- CsSe₄S₅ [P-1]: HSE06 calculated E_g 2.0 eV